At the r²SCAN+rVV10 level, one Ti atom on free-standing graphene with a divacancy whose 4 rim atoms are replaced by O (where it lands) (remark: this method missed its lab check) shows a perpendicular distance from the mid-plane of the sheet of 0.84 Å.
According to r²SCAN+rVV10, isolated hafnium atom on a free-standing hexagonal BN monolayer with a single boron vacancy (transition-state structure for through-plane migration across the sheet) has a perpendicular distance from the mid-plane of the sheet of 0.41 Å, a Bader effective charge of Hf, positive for electron loss of 1.86 e, an atomic moment of hafnium by Hirshfeld analysis of 0.79 μ_B, a net magnetic moment (spin) of 1 μ_B, a closest Hf–N distance of 1.94 Å and a closest Hf–B distance of 2.69 Å.
According to r²SCAN+rVV10, one Cr atom on free-standing monolayer 1H-WS2 with two neighbouring empty S columns (where it lands) (remark: this method missed its lab check) has a perpendicular distance from the mid-plane of the sheet of 2.09 Å.
At the r²SCAN+rVV10 level, one Pb atom on free-standing monolayer h-BN with a four-atom hole (one B and its three neighbours) (where it lands) (remark: this method missed its lab check) shows a perpendicular distance from the mid-plane of the sheet of 1.90 Å.
According to r²SCAN+rVV10, one Cs atom on free-standing graphene with a divacancy whose 4 rim atoms are replaced by N (where it lands) (remark: this method missed its lab check) has a perpendicular distance from the mid-plane of the sheet of 2.26 Å.
According to r²SCAN+rVV10, single Hf atom on freestanding 1H-phase MoSe2 monolayer with two Se vacancies on opposite faces at nearest sites (transition-state structure for through-plane migration across the sheet) has a perpendicular distance from the mid-plane of the sheet of 0.80 Å, a Bader effective charge of Hf, positive for electron loss of 1.30 e, an atomic moment of hafnium by Hirshfeld analysis of 0.00 μ_B, a net magnetic moment (spin) of 0 μ_B, a closest Hf–Mo distance of 2.58 Å and a closest Hf–Se distance of 2.68 Å.
At the r²SCAN+rVV10 level, one Mo atom on free-standing graphene with a trivacancy (where it lands) (remark: this method missed its lab check) shows a perpendicular distance from the mid-plane of the sheet of 0.38 Å.
According to r²SCAN+rVV10, one Ar atom on free-standing monolayer h-BN with a divacancy (at the transition state for passing through) (remark: bonds of the sheet break open) has a perpendicular distance to the sheet mid-plane of 0.44 Å, a lateral offset from the center of the defect of 0.34 Å, a Bader net charge Q_Ar of -0.04 e, a shortest guest–sheet Ar–B distance of 2.00 Å, an enlargement of the opening, measured as the mean in-plane movement of the guest's nearest neighbours away from it of 0.40 Å and a maximum displacement of the membrane atoms of 0.96 Å.
According to r²SCAN+rVV10, one Mo atom on free-standing pristine monolayer h-BN (where it lands) (remark: this method missed its lab check) has a perpendicular distance from the mid-plane of the sheet of 3.03 Å.
At the r²SCAN+rVV10 level, one Ni atom on free-standing monolayer 1H-MoS2 with two S vacancies, one in each face and as close as they can be, at 6% biaxial tension (where it lands) (remark: this method missed its lab check) shows a perpendicular distance from the mid-plane of the sheet of 0.29 Å.
At the r²SCAN+rVV10 level, single Hf atom on freestanding 1H-phase WS2 monolayer with two S vacancies on opposite faces at nearest sites (as adsorbed) (remark: this method missed its lab check) shows a perpendicular distance from the mid-plane of the sheet of 1.99 Å.
According to r²SCAN+rVV10, one Ti atom on free-standing monolayer h-BN with a divacancy (at the transition state for passing through) has a perpendicular distance from the mid-plane of the sheet of 0.00 Å, a Bader effective charge of Ti, positive for electron loss of 1.49 e, an atomic moment of titanium by Hirshfeld analysis of 1.31 μ_B, a net magnetic moment (spin) of 2 μ_B, a closest Ti–N distance of 1.87 Å and a closest Ti–B distance of 2.24 Å.